[PBE+D3] Ag2Te (I4/mmm): formation energy per atom = 0.03 eV/atom; vs experiment: Ag2Te (P21/c): formation enthalpy = -36 kJ/mol (298.15 K)
[DFT-PBE] Ba₂Ti₂Se₃Te₃ (P6̄m2), at 2 GPa: density of states within about 0.2 eV of the Fermi energy = 0.426 states/eV per atom
[r²SCAN+rVV10] HfGeTi₂O₈ (Pmm2), -1% biaxial strain in the (001) plane: computed E_g (direct) = 3.058 eV
[PBE+U] MgEu₂Ga₂ (P4/mbm): maximum site-projected spin moment = 6.810 Bohr magnetons
[PET-OMat-S (machine-learned potential)] Ta₂VN₃ (P6̄m2): formation energy per atom = -0.98 eV/atom
[DFT (LDA)] MoAsF (R3m), +0.75% uniaxial strain along [1-100]: volume per atom = 15.4 Å³ per atom
[DFT-PBEsol] half-Heusler MgCuBi (F-43m): density of states within about 0.2 eV of the Fermi energy = 0.195 states/eV per atom, ⟨v_F⟩ = 7.727 10⁵ m/s
[PET-OMat-S (machine-learned potential)] ordered In₀.₂Sc₀.₈N (R3̄m): volume per atom = 11.8 Å³ per atom